First-principles data

At the hybrid DFT (HSE06) level, ScInTe3 (space group Cmc21) shows a theoretical band gap of 1.16 eV.
At the DFT-PBEsol level, Nb4Co3Ni3Al2 (space group Pm) shows a formation enthalpy of -0.35 eV/atom.
At the DFT-PBEsol level, a rhenium atom occupying a titanium lattice site (Re_Ti) in TiRh3 (space group Pm-3m) (12.5% Re doping) shows an electronic density of states near the Fermi level (within about 0.4 eV) of 0.756 states/eV per atom.
At the DFT (LDA) level, a neutral silicon vacancy defect (Vac_Si) in NiSi2 (nickel disilicide) (space group I4/mmm) (-0.75% biaxial strain in the (001) plane, 24-atom supercell) shows an electronic density of states near the Fermi level (within about 0.4 eV) of 0.278 states/eV per atom.
According to DFT (r2SCAN), a lead atom occupying a rhodium lattice site (Pb_Rh) in ScZnRhO4 (space group Imma) (1/4 substitution) (remark: doubtful: the moment doesn't fit the electron count, so bands are partly filled on this k-mesh) has a total magnetization of the cell of 0.875 μB and a largest local magnetic moment (spin contribution) of 0.147 μB.
According to hybrid DFT (HSE06), a manganese atom occupying an iron lattice site (Mn_Fe) in FeGe2 (iron digermanide) (space group I4/mcm) (1/8 substitution) has an electronic density of states near the Fermi level (within about 0.4 eV) of 0.264 states/eV per atom, a spin polarisation near the Fermi level of 19.81 %, a total magnetization of the cell of 17.9 μB and a largest local magnetic moment (spin contribution) of 3.785 μB.
At the DFT (r2SCAN) level, the (11-20) face of YMnC2 (space group P6_3/mmc) (6.7 Å thick film) (remark: doubtful: it includes the strain energy of another functional's geometry) shows an E_surf of 1.84 J m-2.
At the hybrid DFT (HSE06) level, O substituting for N in Ca2RhPdN (space group P4/mmm) (1 in 6) shows an electronic density of states near the Fermi level (within about 0.4 eV) of 0.361 states/eV per atom.
According to DFT (r2SCAN), FeCoPd2 (space group I4/mmm) has a theoretical band gap of 0.00 eV.
At the PET-OMat-S (machine-learned potential) level, a tin atom occupying a phosphorus lattice site (Sn_P) in CuAl3P2Se2 (space group P-4m2) (1/8 substitution) shows a ΔE_sub of 2.67 eV.
According to r²SCAN+rVV10, the (11-20) face of TlCoBiCl6 (space group P312) (10.0 Å thick film) (remark: doubtful: it includes the strain energy of another functional's geometry) has an E_surf of 0.25 J m-2.
At the PET-MAD-S 1.6 (machine-learned potential) level, Sc3AuIn2 (space group P4/mmm) shows a minimum optical phonon frequency ω_min at the Γ point (imaginary modes negative) of 56.14 cm-1.